DFT results

Within transition-state theory on r2SCAN+rVV10 (no better than guessing on published processes), the initial uptake of (cyclopentadienyl)tris(dimethylamido)hafnium with no inhibitor on bare cubic TaN(100), distorted versus amorphous SiO2 with 4.1 OH per nm² (precursor at 10 Pa) (remark: this method missed its lab check on sticking probabilities; first steps on ideal surfaces, not a film's selectivity; one patch of a glass that a learned potential made; the slab has a lower form; this approach missed its lab check on selectivity; uptake on TaN(100) may be too high) is found to have a lg of the uptake rate on TaN(100) relative to that on SiO₂, at 150 °C of 0.0, a lg of the uptake rate on TaN(100) relative to that on SiO₂, at 250 °C of 0.0 and a lg of the uptake rate on TaN(100) relative to that on SiO₂, at 350 °C of 0.0.